First-principles data

Within GGA-PBEsol, the (1 0 0) facet of Rb2AgAuH6 (rubidium silver gold hydride) (I4/mmm) (5.8 Å thick film) is found to have an ionization potential (IP) of 4.5 eV.

Experiment gives ZnO (P63mc) an ionisation energy of 8 eV (approximate). Within r2SCAN+D4, the (0 0 1) facet of zinc oxide (Pbca) (8.4 Å thick film) is found to have an ionization potential (IP) of 6.1 eV.